According to HSE06, aluminum-site niobium (NbAl) in ordered In$_{0.25}$Al$_{0.75}$P [P$\bar{4}$3m, cubic] (ordered alloy) has a ZPL energy for electron capture by the +1 charge state of 1.38 eV, a reorganisation energy λ for electron capture by a centre of charge +1 of 0.17 eV, an avg. phonon energy (e⁻ capture at q = +1) of 41 meV, a lower-bound Huang-Rhys factor for capture of an electron by the defect with charge +1 of 4.3, a classical barrier for nonradiative electron capture in the +1 charge state of 2.08 eV and an emission maximum assuming radiative electron capture by a center of charge +1 of 1.20 eV. According to r2SCAN with HSE06 band edges, interstitial zinc ($\mathrm{Zn_{i}}$) in zircon (ZrSiO$_4$) (remark: a lower state may be missing; a charge may not be stable) has a no-phonon line energy for hole trapping by the defect in charge state +1 of 5.10 eV, a Franck–Condon shift for hole capture at charge +1 of 1.13 eV, an average phonon energy for hole capture in charge state +1 of 77 meV, a classical barrier for nonradiative hole capture in charge state +1 of 3.47 eV and a PL band width W(300 K) for hole capture by the +1 state of 0.73 eV. According to HSE06, interstitial Co in ferroelectric LiTaO3 [R3c] (remark: a lower state may be missing; this method missed its lab check on levels) has a no-phonon line energy for hole trapping by the defect in charge state +1 of 3.89 eV, a Franck–Condon shift for hole capture at charge +1 of 1.14 eV, an average phonon energy for hole capture in charge state +1 of 65 meV, a HR factor S, lower limit (h⁺ capture, charge state +1) of 17.4, a classical barrier for nonradiative hole capture in charge state +1 of 1.66 eV and a free-to-bound emission peak (radiative hole capture, initial q = +1) of 2.75 eV. At the DD-RSH-CAM level, Ni on Sn's site in Zn2SnO4 [P4122] (remark: this method missed its lab check on levels) shows a no-phonon line energy for hole trapping by the defect in charge state -2 of 3.04 eV, a Franck–Condon shift for hole capture at charge -2 of 0.99 eV, an average phonon energy for hole capture in charge state -2 of 65 meV, a HR factor S, lower limit (h⁺ capture, charge state -2) of 15.2, a classical barrier for nonradiative hole capture in charge state -2 of 1.06 eV and a free-to-bound emission peak (radiative hole capture, initial q = -2) of 2.05 eV. According to r2SCAN with HSE06 band edges, aluminum-site manganese (MnAl) in ordered AlSb$_{0.125}$As$_{0.875}$ [F$\bar{4}$3m, cubic] (ordered alloy, 16e Wyckoff site, mixed As3Sb1 coordination shell, average bond length 2.49 Å) (remark: this method missed its lab check on levels) has a no-phonon line energy for hole trapping by the defect in charge state -1 of 0.84 eV, a Franck–Condon shift for hole capture at charge -1 of 0.13 eV, an average phonon energy for hole capture in charge state -1 of 36 meV, a HR factor S, lower limit (h⁺ capture, charge state -1) of 3.6, a classical barrier for nonradiative hole capture in charge state -1 of 0.95 eV and a PL band width W(300 K) for hole capture by the -1 state of 0.21 eV. At the HSE06 level, carbon-site iron (FeC) in silicon carbodiimide nitride [Aea2, orthorhombic] (remark: this method missed its lab check on levels) shows a no-phonon line energy for hole trapping by the defect in charge state -1 of 2.90 eV, a Franck–Condon shift for hole capture at charge -1 of 0.79 eV, an average phonon energy for hole capture in charge state -1 of 94 meV, a HR factor S, lower limit (h⁺ capture, charge state -1) of 8.4, a classical barrier for nonradiative hole capture in charge state -1 of 1.40 eV and a free-to-bound emission peak (radiative hole capture, initial q = -1) of 2.11 eV. At the HSE06 level, interstitial zinc ($\mathrm{Zn_{i}}$) in ordered Ga$_{0.875}$Al$_{0.125}$As [F$\bar{4}$3m, cubic] (ordered alloy) (remark: a lower state may be missing; a charge may not be stable; this method missed its lab check on levels) shows a no-phonon line energy for hole trapping by the defect in charge state +1 of 1.07 eV, a Franck–Condon shift for hole capture at charge +1 of 0.52 eV, a free-to-bound emission peak (radiative hole capture, initial q = +1) of 0.55 eV and a PL band width W(300 K) for hole capture by the +1 state of 0.39 eV. According to r2SCAN+rVV10 with HSE06 band edges, interstitial hydrogen ($\mathrm{H_{i}}$) in Bi$_3$SbTe$_6$ [R$\bar{3}$m, rhombohedral] (ordered alloy) (remark: a lower state may be missing; this method missed its lab check on levels) has a ZPL energy for electron capture by the 0 charge state of 0.45 eV and a reorganisation energy λ for electron capture by a centre of charge 0 of 0.53 eV. At the r2SCAN with HSE06 band edges level, interstitial nickel ($\mathrm{Ni_{i}}$) in ordered Ga$_{0.25}$Al$_{0.75}$P [P$\bar{4}$3m, cubic] (ordered alloy) (remark: a lower state may be missing) shows a ZPL energy for electron capture by the +1 charge state of 1.61 eV, a reorganisation energy λ for electron capture by a centre of charge +1 of 0.16 eV, an avg. phonon energy (e⁻ capture at q = +1) of 38 meV, a lower-bound Huang-Rhys factor for capture of an electron by the defect with charge +1 of 4.2, a classical barrier for nonradiative electron capture in the +1 charge state of 3.29 eV and an emission FWHM at room temperature for electron capture in charge state +1 of 0.23 eV. At the HSE06 level, K on Zn's site in zinc-blende ZnTe (remark: a charge may not be stable; not checked against measurements) shows a ZPL energy for electron capture by the 0 charge state of 1.87 eV, a reorganisation energy λ for electron capture by a centre of charge 0 of 0.58 eV, an avg. phonon energy (e⁻ capture at q = 0) of 12 meV, a lower-bound Huang-Rhys factor for capture of an electron by the defect with charge 0 of 46.9, a classical barrier for nonradiative electron capture in the 0 charge state of 0.72 eV and an emission maximum assuming radiative electron capture by a center of charge 0 of 1.29 eV. According to HSE06, K on B's site in Al7BN8 [Cm] (an ordered alloy) (remark: not converged with the cell's size) has a ZPL energy for electron capture by the -1 charge state of 3.64 eV, a reorganisation energy λ for electron capture by a centre of charge -1 of 0.90 eV, an avg. phonon energy (e⁻ capture at q = -1) of 80 meV, a lower-bound Huang-Rhys factor for capture of an electron by the defect with charge -1 of 11.3, a classical barrier for nonradiative electron capture in the -1 charge state of 2.08 eV and an emission maximum assuming radiative electron capture by a center of charge -1 of 2.74 eV. According to r2SCAN+rVV10 with HSE06 band edges, interstitial boron ($\mathrm{B_{i}}$) in ordered AlSb$_{0.5}$As$_{0.5}$ [P$\bar{4}$m2, tetragonal] (ordered alloy) (remark: a lower state may be missing) has a ZPL energy for electron capture by the +1 charge state of 0.89 eV.